film of VSi2 on Si(111), with Ir segregated at the interface
functional: r²SCAN with HSE06 band edges
remark: this method failed its lab check
n-type Schottky barrier: 0.53 eV
p-type Schottky barrier: 0.59 eV

film of Ti2AlC on GaAs(110)
functional: r2SCAN
interfacial energy σ: -0.22 J/m²